We ran r2SCAN+D3(BJ) on WMo2S2Se4 (space group Cm) (-1.2% uniaxial strain along [010]) and found that its longest distance from Se to its first shell of neighbours is 2.540 Å and its mean transverse strain is 0.264 %.
When ordered Sn₀.₇₅Ge₀.₂₅Se (space group #8) (at 1.5 GPa) is calculated with PBEsol, the longest distance from Se to its first shell of neighbours is 3.020 Å and the change in volume is -6.995 %.
We ran HSE06 on ZnIn2S2Se2 (space group P1) (at 2 GPa) and found that its longest distance from Se to its first shell of neighbours is 2.578 Å and its change in volume is -5.101 %.
We ran r2SCAN on Te₂SeSO₈ (space group #8) ((010)-plane biaxial strain: +1%) and found that its longest distance from Se to its first shell of neighbours is 1.721 Å and its strain normal to the (010) plane is -0.090 %.
When ordered ZnTe₀.₅Se₀.₅ (space group #8) ((001)-plane biaxial strain: +0.8%) is calculated with PBEsol (remark: doubtful), the longest distance from Se to its first shell of neighbours is 2.629 Å.
When LiInSSe (space group I212121) (+3% uniaxial strain along [100]) is calculated with r2SCAN, the longest distance from Se to its first shell of neighbours is 2.585 Å and the mean transverse strain is -1.030 %.
When In₄TeSe₂S (space group #8) ((100)-plane biaxial strain: -1.5%) is calculated with r2SCAN+D3(BJ), the longest distance from Se to its first shell of neighbours is 2.656 Å and the strain normal to the (100) plane is 1.137 %.
We ran r2SCAN on Sc2TeSe3 (space group P1) (-3% biaxial strain in the (010) plane) and found that its longest distance from Se to its first shell of neighbours is 2.777 Å and its strain normal to the (010) plane is 2.337 %.
We ran r2SCAN on MgZn5S2Se4 (space group Cm) (-1% uniaxial strain along [001]) and found that its longest distance from Se to its first shell of neighbours is 2.557 Å and its mean transverse strain is 0.256 %.
We ran HSE06+D3 on ZrSSe (space group P21/m) (-1.5% biaxial strain in the (100) plane) and found that its longest distance from Se to its first shell of neighbours is 2.680 Å and its strain normal to the (100) plane is 0.578 %.
When ordered Mg₀.₇₅Zn₀.₂₅Se (space group #38) ((010)-plane biaxial strain: +2%) is calculated with r2SCAN, the longest distance from Se to its first shell of neighbours is 2.632 Å and the strain normal to the (010) plane is -2.068 %.
We ran r2SCAN+D3(BJ) on Al2Se5 (space group C2/m) (-1% uniaxial strain along [010]) and found that its longest distance from Se to its first shell of neighbours is 2.663 Å and its mean transverse strain is 0.255 %.
When Cs2KRbAu4Se4 (space group Imm2) (-2% uniaxial strain along [100]) is calculated with r2SCAN, the longest distance from Se to its first shell of neighbours is 2.444 Å and the mean transverse strain is 0.073 %.
We ran r2SCAN+D3(BJ) on Hf₂TiS₅Se (space group #8) (uniaxial [100] strain of +1.5%) and found that its longest distance from Se to its first shell of neighbours is 2.646 Å and its mean transverse strain is -0.292 %.
We ran r2SCAN on Mg3SSe2 (space group Immm) (-2% biaxial strain in the (001) plane) and found that its longest distance from Se to its first shell of neighbours is 2.743 Å and its strain normal to the (001) plane is 1.144 %.
We ran r2SCAN+D3(BJ) on Zr₃TiSe₂Te₆ (space group #10) ((001)-plane biaxial strain: +2%) and found that its longest distance from Se to its first shell of neighbours is 2.710 Å and its strain normal to the (001) plane is -0.802 %.